With LAK on r²SCAN geometries, we obtain for an O atom (neighbours Ga at 1.80 Å (which has 4 O), In at 2.05 Å (6 O), In at 2.16 Å (6 O); 2.2 Å from the defect) at an O vacancy (charge +2; the missing O was bonded to 1 In and 2 Ga; nearest metals Ga at 2.3 Å, In at 2.5 Å, Ga at 2.6 Å, In at 3.1 Å and In at 3.6 Å) in amorphous indium gallium zinc oxide with an atomic ratio of In:Ga:Zn = 2:1:1 (remark: such values missed their lab check; a learned potential made the glass) a ¹⁷O quadrupole coupling constant (C_Q) of 3.94 MHz and an asymmetry parameter η of the electric field gradient tensor of 0.64.
With transition-state theory on HSE06-D3(BJ)//r²SCAN+rVV10, we obtain for the reaction C5H7O2* + H2O → Hacac + OH* at a full inhibitor layer of acetylacetone (enol) (bound by Hacac + OH* → C5H7O2* + H2O; 2.8 per nm²) on wurtzite-structure (B4) CoO(0001) with 5.7 bridging OH per nm², standing in for the native oxide of cobalt (supercell area 1.40 nm², p_gas = 10 Pa) (remark: r2SCAN+rVV10 missed its lab check on layers' densities and losses; a higher saddle may lie on the way; a lower path may exist; the saddle may be that of another motion) a common logarithm of the rate coefficient for the reverse process (per second) at 250 °C of 12.6 and a lg of the reactive collision probability at the surface at 250 °C of -11.0.
With PBEsol, we obtain for an anatase cell of 8 TiO2 units with 1 of its titanium atoms replaced by silicon ((101) film at +2% biaxial strain, space group Cm, the ideal anatase cell's axes) (remark: the same calculation in r2SCAN+rVV10 missed its lab check; r2SCAN+rVV10 missed a lab check of how strain shifts anatase's soft mode) a soft-mode frequency along the a axis of 283 cm^-1, a soft-mode wavenumber along b of 97 cm^-1, a soft TO mode frequency for E ∥ c of 227 cm^-1, a fraction of the a-axis ionic permittivity due to the soft mode of 0.29, a relative contribution of the soft mode to the lattice dielectric constant along b of 0.11 and a soft-mode fraction of the ionic dielectric constant along c of 0.12.
With r2SCAN, we obtain for a Zn atom (neighbours O at 1.86 and 1.89 Å; nearest metal Zn at 2.65 Å; 2.22 Å from the defect) with the most spin in its sphere at an O vacancy holding one H (charge 0; as H on metal; the missing O was bonded to 1 In and 3 Zn; nearest metals Zn at 2.0 Å, Zn at 2.2 Å, Zn at 2.3 Å, In at 2.4 Å and Zn at 2.7 Å) in non-crystalline In-Zn oxide of metal composition In:Zn = 1:2 (remark: not checked against measurements; a learned potential made the glass; it may ionize in a larger cell; the isotropic part lacks core polarization; this form is never the stable one in HSE06) an isotropic part of the ⁶⁷Zn hyperfine interaction of 284 MHz, a ⁶⁷Zn hyperfine principal value (smallest in magnitude) of 270 MHz, a principal value of A(⁶⁷Zn) with the second-largest magnitude of 279 MHz and a ⁶⁷Zn HFC tensor principal value of greatest magnitude of 303 MHz.